First-principles data

## H2S adsorption complex on hydroxylated m-HfO2(-111) (2.3 terminal OH/nm², 2.3 bridging OH/nm², 2.3 H2O/nm²), coverage 0.76 per nm², reacted: split into SH (on Hf) and H (on O), 1 S-H bond opened
HSE06-D3//r2SCAN+rVV10 results
remark: not checked against measurements; other products may be lower
ΔE_ads, reactive, from the gas phase (exothermic < 0): -0.91 eV

## MoO2Cl2 on hydroxylated bixbyite Y2O3(111) with 3.1 bridging OH per nm², coverage 0.52 per nm², reacted: split into MoO2Cl (on O and Y) and Cl (on Y), 1 Mo-Cl bond opened
r2SCAN+rVV10 results
remark: not checked against measurements; other products may be lower
ΔE_ads, reactive, from the gas phase (exothermic < 0): -3.39 eV

## MoCl5 over Ir(111) partly covered by a (2×2) O adlayer of one-quarter monolayer in fcc threefold hollows, coverage 0.98 per nm², reacted: split into MoCl4 (on Ir and O) and Cl (on Ir), 1 Mo-Cl bond opened
r2SCAN+rVV10 results
remark: not checked against measurements; other products may be lower
ΔE_ads, reactive, from the gas phase (exothermic < 0): -4.18 eV

## monomeric trimethylaluminum on bare Ru(0001), coverage 0.99 per nm², reacted: split into AlCH3 (on Ru) and 2 × CH3 (on Ru), 2 Al-C bonds opened
vdW-DF2 results
remark: the same calculation in r2SCAN+rVV10 missed its lab check; counts from the monomer, though the vapour can be largely dimers; other products may be lower
ΔE_ads, reactive, from the gas phase (exothermic < 0): -1.14 eV

## SiHCl3 adsorbate on the clean (111) surface of rhodium, coverage 1.01 per nm², reacted: split into SiCl2 (on Rh), H (on Rh) and Cl (on Rh), 1 Si-H and 1 Si-Cl bonds opened
rev-vdW-DF2 results
remark: the same calculation in r2SCAN+rVV10 missed its lab check; other products may be lower
ΔE_ads, reactive, from the gas phase (exothermic < 0): -3.07 eV

## TaF5 adsorbed on bare W(110), coverage 0.88 per nm², reacted: split into TaF4 (on W) and F (on W), 1 Ta-F bond opened
r2SCAN+rVV10 results
remark: this method missed its lab check; counts from the monomer, though the vapour can be largely dimers; other products may be lower
ΔE_ads, reactive, from the gas phase (exothermic < 0): -2.82 eV

## adsorbed HCHO on β-Si3N4(0001) with surface densities of 6.0 nm⁻² NH2 and 6.0 nm⁻² NH, coverage 0.67 per nm², reacted: CH4NO (with NH2 from the surface, on Si)
HSE06-D3//r2SCAN+rVV10 results
remark: not checked against measurements; other products may be lower
ΔE_ads, reactive, from the gas phase (exothermic < 0): -1.31 eV

## MoO2Cl2 adsorbate on the clean (111) surface of copper, coverage 1.14 per nm², reacted: split into MoO2Cl (on Cu) and Cl (on Cu), 1 Mo-Cl bond opened
vdW-DF2 results
remark: the same calculation in r2SCAN+rVV10 missed its lab check; other products may be lower
ΔE_ads, reactive, from the gas phase (exothermic < 0): -0.66 eV

## CO adsorbed on Si0.5Ge0.5(100), with OH on each dimer's Si and H on its Ge, on alternate sides of the row, coverage 0.82 per nm², reacted: its C on 1 Ge and 1 Si, inserted into a surface bond, and in the surface 1 Ge-Si bond opened
HSE06-D3//r2SCAN+rVV10 results
remark: not checked against measurements; one random arrangement of the alloy; other products may be lower
ΔE_ads, reactive, from the gas phase (exothermic < 0): -0.36 eV

## H2O2 on a Si(100)-(2×1) slab whose dimer atoms each carry one Cl, coverage 0.85 per nm², reacted: split into OH2 (unbound) and O (on Si), 1 O-O and 1 O-H bonds opened and 1 O-H bond formed
RPBE-D3//r2SCAN+rVV10 results
remark: not checked against measurements; other products may be lower
ΔE_ads, reactive, from the gas phase (exothermic < 0): -4.85 eV

## CH2 adsorbed on OH-terminated amorphous SiO2 (4.1 OH nm⁻²), coverage 0.69 per nm², reacted: CH3 (with H from the surface, on O)
rev-vdW-DF2//r2SCAN+rVV10 results
remark: the same calculation in r2SCAN+rVV10 missed its lab check; one small patch, and a learned potential made the glass; the surface is metastable, as it has a lower form; other products may be lower
ΔE_ads, reactive, from the gas phase (exothermic < 0): -4.11 eV

## CH2/fluorinated α-Al2O3(0001) (15.3 bridging F nm⁻²), coverage 0.73 per nm², reacted: CH2F (with F from the surface, on Al)
ωB97M-V//r2SCAN+rVV10 results
remark: not checked against measurements; other products may be lower
ΔE_ads, reactive, from the gas phase (exothermic < 0): -0.63 eV

## Mo(C6H6)2 adsorbed on bare RuO2(110), coverage 0.85 per nm², reacted: split into MoC6H6 (on O and Ru) and C6H6 (unbound), 6 Mo-C bonds opened
vdW-DF2 results
remark: the same calculation in r2SCAN+rVV10 missed its lab check; other products may be lower
ΔE_ads, reactive, from the gas phase (exothermic < 0): -4.09 eV

## C2H5SH* on an otherwise adsorbate-free Ti(0001) facet, coverage 0.84 per nm², reacted: split into C2H5S (on Ti) and H (on Ti), 1 S-H bond opened
r2SCAN+rVV10 results
remark: this method missed its lab check; the slab's magnetism is unchecked; the slab's magnetism is probably much exaggerated; other products may be lower
ΔE_ads, reactive, from the gas phase (exothermic < 0): -4.01 eV

## Si2Cl6/NiAl(110) adsorption system with a bare substrate, coverage 1.08 per nm², reacted: split into Si2Cl5 (on Ni) and Cl (on Al and Ni), 1 Si-Cl bond opened
rev-vdW-DF2 results
remark: the same calculation in r2SCAN+rVV10 missed its lab check; other products may be lower
ΔE_ads, reactive, from the gas phase (exothermic < 0): -1.69 eV

## HCOOH adsorbed on bare MgO(100), coverage 0.71 per nm², reacted: split into CHO2 (on Mg) and H (on O), 1 O-H bond opened
RPBE-D3//r2SCAN+rVV10 results
remark: other products may be lower
ΔE_ads, reactive, from the gas phase (exothermic < 0): -1.39 eV

## GeH4 adsorbate on the clean (110) surface of tantalum, coverage 0.81 per nm², reacted: split into GeH (on Ta) and 3 × H (on Ta), 3 Ge-H bonds opened
rev-vdW-DF2 results
remark: the same calculation in r2SCAN+rVV10 missed its lab check
ΔE_ads, reactive, from the gas phase (exothermic < 0): -4.78 eV

## GeH4 on a (2×1)-O overlayer at threefold hollows on Mo(110), θ_O = 1/2 ML, coverage 0.89 per nm², reacted: split into GeH3 (on Mo) and H (on Mo), 1 Ge-H bond opened
vdW-DF2 results
remark: not checked against measurements; other products may be lower
ΔE_ads, reactive, from the gas phase (exothermic < 0): -0.57 eV

## HCl/GaAs(110) adsorption system with a bare substrate, coverage 0.74 per nm², reacted: split into Cl (on Ga) and H (on As), 1 Cl-H bond opened
RPBE-D3//r2SCAN+rVV10 results
remark: the same calculation in r2SCAN+rVV10 missed its lab check; other products may be lower
ΔE_ads, reactive, from the gas phase (exothermic < 0): -0.90 eV

## Hf(OtBu)4 adsorbed on hydroxylated anatase TiO2(001), with 4.7 terminal OH per nm², coverage 0.39 per nm², reacted: HfC16H37O4 (with H from the surface, on O)
ωB97M-V//r2SCAN+rVV10 results
remark: not checked against measurements; the real surface's reconstruction is left out; other products may be lower
ΔE_ads, reactive, from the gas phase (exothermic < 0): -1.73 eV

## PCl3 adsorbed on bare Ge(100), with buckled dimers (p(2×2)), coverage 0.78 per nm², reacted: split into PCl2 (on Ge) and Cl (on Ge), 1 P-Cl bond opened
RPBE-D3//r2SCAN+rVV10 results
remark: the same calculation in r2SCAN+rVV10 missed its lab check; other products may be lower
ΔE_ads, reactive, from the gas phase (exothermic < 0): -2.03 eV

## SiH4 adsorbed on bare diamond(100), with symmetric dimers (2×1), coverage 0.99 per nm², reacted: split into SiH3 (on C) and H (on C), 1 Si-H bond opened
RPBE-D3//r2SCAN+rVV10 results
remark: the same calculation in r2SCAN+rVV10 missed its lab check; other products may be lower
ΔE_ads, reactive, from the gas phase (exothermic < 0): -3.65 eV

## EtCOOH adsorbed on bare CoSi2(111), ending in a Si-Co-Si trilayer, coverage 0.91 per nm², reacted: split into C3H5O (on Co and Si) and OH (on Si), 1 C-O bond opened
rev-vdW-DF2 results
remark: not checked against measurements; other products may be lower
ΔE_ads, reactive, from the gas phase (exothermic < 0): -1.59 eV

## HCl adsorbed on bare cubic TaN(100), distorted, coverage 0.65 per nm², reacted: split into Cl (on Ta) and H (on Ta), 1 Cl-H bond opened
vdW-DF2 results
remark: the same calculation in r2SCAN+rVV10 missed its lab check; the clean slab has a lower form in this method; the thin slab distorts; the surface is metastable, as it has a lower form
ΔE_ads, reactive, from the gas phase (exothermic < 0): -2.65 eV